DFT results

- gaseous CH3CH2CCCH2: ωB97M-V//ωB97X-D3(BJ) (remark: not checked against measurements) adiabatic electron affinity 0.74 eV
- gaseous SeOF4, name: tetrafluorooxoselenium: B2GP-PLYP-D3(BJ)//ωB97X-D3(BJ) adiabatic electron affinity 3.74 eV
- gaseous Re(NH2), name: amidorhenium: PBE0-D3(BJ)//ωB97X-D3(BJ) (remark: not checked against measurements; a structure keeps a stray imaginary mode) adiabatic electron affinity 0.68 eV
- gaseous HCOOMe, name: methyl formate: ωB97M-V//ωB97X-D3(BJ) (remark: not checked against measurements; the ion is at best metastable) adiabatic electron affinity (the anion is in loosely held pieces) -0.21 eV, anion vertical detachment energy (the anion is in loosely held pieces) 3.98 eV
- gaseous ZrH(NHMe)3, name: hydridotris(methylamido)zirconium: PBE0-D3(BJ)//ωB97X-D3(BJ) (remark: not checked against measurements; the ion is at best metastable) adiabatic electron affinity -0.20 eV, anion vertical detachment energy 0.30 eV
- gaseous ZnEt(NMe2), name: (dimethylamido)(ethyl)zinc: B2GP-PLYP-D3(BJ)//ωB97X-D3(BJ) (remark: not checked against measurements; the ion is at best metastable) adiabatic electron affinity -0.31 eV, anion vertical detachment energy 0.58 eV
- gaseous ZrCl2(NSi2H6), name: dichloro(disilylamido)zirconium: ωB97M-V//ωB97X-D3(BJ) (remark: not checked against measurements) adiabatic electron affinity (the anion is rearranged) 1.35 eV
- gaseous Mo(PMe3)2, name: bis(trimethylphosphine)molybdenum: r²SCAN-D4//ωB97X-D3(BJ) (remark: not checked against measurements; a ground state's spin is unsure; more diffuse functions might bind the anion more; the ion is at best metastable) adiabatic electron affinity 0.28 eV, anion vertical detachment energy 0.34 eV
- gaseous AlH3(OH2), name: aquatrihydridoaluminium: r²SCAN-D4//ωB97X-D3(BJ) (remark: not checked against measurements; the ion is at best metastable; a dipole-bound anion wouldn't show in this basis) adiabatic electron affinity (the anion is in loosely held pieces) 0.16 eV
- gaseous CF2Br2, name: dibromodifluoromethane: B2GP-PLYP-D3(BJ)//ωB97X-D3(BJ) (remark: not checked against measurements) adiabatic electron affinity 1.21 eV, anion vertical detachment energy 2.93 eV
- gaseous CH2CHNH: ωB97M-V//ωB97X-D3(BJ) (remark: not checked against measurements) adiabatic electron affinity 1.16 eV
- gaseous TaCl4, name: tantalum tetrachloride: PBE0-D3(BJ)//ωB97X-D3(BJ) (remark: not checked against measurements; a ground state's spin is unsure) adiabatic electron affinity 1.79 eV, anion vertical detachment energy 2.29 eV